Simulation summary

AgAuCa2 [P4/mmm, #123] by MACE-MPA-0 (machine-learned potential) -> shear modulus (VRH average) 19.47 GPa, E_VRH 49.82 GPa, C11 63.93 GPa, C12 22.32 GPa, C13 26.24 GPa, C33 60.91 GPa